Ba2 Fe1 La1 O5 (space group P2₁/c, #14)
functional: r2SCAN+U
electrons per atom (filled shells, Ba 5p): 5.9
band centre from the valence band top (filled shells, Ba 5p): -11.03 eV
electrons per atom (filled shells, La 5d): 1.3
band centre from the valence band top (filled shells, La 5d): -2.14 eV
electrons per atom (filled shells, La 4f): 0.3
band centre from the valence band top (filled shells, La 4f): -1.17 eV

BaTi4Te8 (space group R-3m)
functional: r2SCAN+rVV10
electrons per atom (filled shells, Ba 5p): 6.0
band centre from the Fermi level (filled shells, Ba 5p): -14.34 eV
electrons per atom (filled shells, Ti 3d): 2.8
band centre from the Fermi level (filled shells, Ti 3d): -2.31 eV
electrons per atom (filled shells, Te 5s): 1.8
band centre from the Fermi level (filled shells, Te 5s): -11.33 eV

Ac1 N1 O4 (space group Pmmn, #59)
functional: r2SCAN
electrons per atom (filled shells, Ac 6d): 1.1
band centre from the valence band top (filled shells, Ac 6d): -2.31 eV
electrons per atom (filled shells, Ac 5f): 0.4
band centre from the valence band top (filled shells, Ac 5f): -1.89 eV
electrons per atom (filled shells, N 2p): 1.8
band centre from the valence band top (filled shells, N 2p): -8.54 eV

Al1 La2 Rh2 (space group Immm, #71)
functional: r2SCAN
electrons per atom (filled shells, La 5d): 2.1
band centre from the Fermi level (filled shells, La 5d): -2.27 eV
electrons per atom (filled shells, La 4f): 0.2
band centre from the Fermi level (filled shells, La 4f): -1.83 eV
electrons per atom (filled shells, Rh 4d): 8.4
band centre from the Fermi level (filled shells, Rh 4d): -2.44 eV

C₁₆H₂₀Gd₂O₂₀S₂ (space group P1̄, #2)
functional: r2SCAN+rVV10
electrons per atom (filled shells, Gd 5d): 1.1
band centre from the valence band top (filled shells, Gd 5d): -4.10 eV
electrons per atom (filled shells, Gd 4f): 7.0
band centre from the valence band top (filled shells, Gd 4f): -2.67 eV
electrons per atom (filled shells, H 1s): 0.5
band centre from the valence band top (filled shells, H 1s): -6.02 eV

KC3O5N4H (space group P-1)
functional: r2SCAN
electrons per atom (filled shells, K 3p): 6.0
band centre from the valence band top (filled shells, K 3p): -11.17 eV
electrons per atom (filled shells, C 2p): 2.3
band centre from the valence band top (filled shells, C 2p): -5.38 eV
electrons per atom (filled shells, O 2p): 4.4
band centre from the valence band top (filled shells, O 2p): -3.36 eV

In2 Sn2 Sr3 (space group Immm, #71)
functional: r2SCAN
electrons per atom (filled shells, Sn 5p): 3.6
band centre from the Fermi level (filled shells, Sn 5p): -1.85 eV

Ba2 Ga1 Mg3 (space group R3̄m, #166)
functional: r2SCAN
electrons per atom (filled shells, Ba 5p): 6.0
band centre from the Fermi level (filled shells, Ba 5p): -13.98 eV
electrons per atom (filled shells, Ga 4s): 1.8
band centre from the Fermi level (filled shells, Ga 4s): -5.54 eV
electrons per atom (filled shells, Ga 4p): 3.3
band centre from the Fermi level (filled shells, Ga 4p): -1.36 eV

TiNF (titanium nitride fluoride) (space group Pmmn, #59)
functional: r2SCAN+rVV10
electrons per atom (filled shells, Ti 3d): 2.0
band centre from the valence band top (filled shells, Ti 3d): -4.23 eV
electrons per atom (filled shells, N 2p): 4.1
band centre from the valence band top (filled shells, N 2p): -3.31 eV
electrons per atom (filled shells, F 2p): 5.6
band centre from the valence band top (filled shells, F 2p): -5.58 eV

Cs2 Dy1 Se4 Tm1 (space group P2/m, #10)
functional: r2SCAN+rVV10
electrons per atom (filled shells, Cs 5p): 6.0
band centre from the valence band top (filled shells, Cs 5p): -8.39 eV
electrons per atom (filled shells, Dy 5d): 1.8
electrons per atom (filled shells, Tm 5d): 1.8
electrons per atom (filled shells, Se 4p): 4.9
band centre from the valence band top (filled shells, Se 4p): -1.56 eV

Ga6 Ir5 Ru1 (space group Immm, #71)
functional: r2SCAN
electrons per atom (filled shells, Ru 4d): 7.5
band centre from the Fermi level (filled shells, Ru 4d): -2.71 eV
electrons per atom (filled shells, Ir 5d): 8.1
band centre from the Fermi level (filled shells, Ir 5d): -3.54 eV
electrons per atom (filled shells, Ga 4s): 1.0
band centre from the Fermi level (filled shells, Ga 4s): -8.57 eV

In3 Rh9 Si2 Y3 (space group P6̄2m, #189)
functional: r2SCAN
electrons per atom (filled shells, Y 4d): 1.9
band centre from the Fermi level (filled shells, Y 4d): -2.63 eV
electrons per atom (filled shells, Rh 4d): 8.4
band centre from the Fermi level (filled shells, Rh 4d): -2.37 eV
electrons per atom (filled shells, In 5s): 1.1
band centre from the Fermi level (filled shells, In 5s): -6.35 eV

Fe1 O12 P3 Ti1 Zn1 (space group R3c, #161)
functional: r2SCAN+U
electrons per atom (filled shells, P 3p): 1.0
band centre from the valence band top (filled shells, P 3p): -5.25 eV
electrons per atom (filled shells, O 2p): 5.1
band centre from the valence band top (filled shells, O 2p): -3.03 eV

As1 Cu1 O6 Zn2 (space group C2/c, #15)
functional: r2SCAN
electrons per atom (filled shells, As 4p): 1.1
band centre from the valence band top (filled shells, As 4p): -6.14 eV
electrons per atom (filled shells, O 2p): 5.1
band centre from the valence band top (filled shells, O 2p): -3.42 eV

Bi2 Sr1 Te4 (space group Cmcm, #63)
functional: r2SCAN+rVV10
electrons per atom (filled shells, Bi 6s): 2.0
band centre from the valence band top (filled shells, Bi 6s): -10.68 eV
electrons per atom (filled shells, Bi 6p): 2.5
electrons per atom (filled shells, Te 5s): 1.8
band centre from the valence band top (filled shells, Te 5s): -10.33 eV
electrons per atom (filled shells, Te 5p): 4.7

Br8 Mn7 O18 Sb10 (space group P1̄, #2)
functional: r2SCAN+U+rVV10
electrons per atom (filled shells, O 2p): 5.1
band centre from the valence band top (filled shells, O 2p): -3.98 eV
electrons per atom (filled shells, Br 4p): 5.6
band centre from the valence band top (filled shells, Br 4p): -2.41 eV

As1 Ni1 P1 (space group P2₁/c, #14)
functional: r2SCAN
electrons per atom (filled shells, P 3p): 3.5
band centre from the Fermi level (filled shells, P 3p): -4.19 eV

As2 S1 Si1 Y4 (space group P2/m, #10)
functional: r2SCAN
electrons per atom (filled shells, Y 4d): 2.0
electrons per atom (filled shells, Si 3p): 3.2
band centre from the Fermi level (filled shells, Si 3p): -1.31 eV
electrons per atom (filled shells, As 4s): 1.5
band centre from the Fermi level (filled shells, As 4s): -10.58 eV
electrons per atom (filled shells, As 4p): 4.0

Bi1 Fe2 La5 (space group Fmmm, #69)
functional: r2SCAN
electrons per atom (filled shells, La 5d): 2.3
band centre from the Fermi level (filled shells, La 5d): -1.53 eV
electrons per atom (filled shells, La 4f): 0.2
band centre from the Fermi level (filled shells, La 4f): -1.09 eV
electrons per atom (filled shells, Fe 3d): 6.7
band centre from the Fermi level (filled shells, Fe 3d): -2.41 eV

Ca1 Ir1 O4 (space group P2₁, #4)
functional: r2SCAN
electrons per atom (filled shells, Ir 5d): 6.1
band centre from the Fermi level (filled shells, Ir 5d): -5.00 eV
electrons per atom (filled shells, O 2p): 4.9
band centre from the Fermi level (filled shells, O 2p): -3.39 eV

Mg2 Pd1 Sr1 (space group Cmcm, #63)
functional: r2SCAN
electrons per atom (filled shells, Pd 4d): 9.7
band centre from the Fermi level (filled shells, Pd 4d): -3.10 eV

Ag4 S4 Te1 (space group I4/m, #87)
functional: r2SCAN
electrons per atom (filled shells, Ag 4d): 9.7
band centre from the Fermi level (filled shells, Ag 4d): -3.57 eV
electrons per atom (filled shells, Te 5s): 1.9
band centre from the Fermi level (filled shells, Te 5s): -10.99 eV
electrons per atom (filled shells, Te 5p): 3.4
electrons per atom (filled shells, S 3p): 4.8

Al8 La3 Y1 (space group R3m, #160)
functional: r2SCAN
electrons per atom (filled shells, La 5d): 2.4
band centre from the Fermi level (filled shells, La 5d): -2.07 eV
electrons per atom (filled shells, La 4f): 0.2
band centre from the Fermi level (filled shells, La 4f): -1.35 eV
electrons per atom (filled shells, Y 4d): 2.1
band centre from the Fermi level (filled shells, Y 4d): -1.85 eV

Au1 C2 Si1 V4 (space group P6̄m2, #187)
functional: r2SCAN
electrons per atom (filled shells, V 3d): 3.9
band centre from the Fermi level (filled shells, V 3d): -2.81 eV
electrons per atom (filled shells, Au 5d): 9.6
band centre from the Fermi level (filled shells, Au 5d): -5.07 eV
electrons per atom (filled shells, Si 3p): 2.9
band centre from the Fermi level (filled shells, Si 3p): -4.09 eV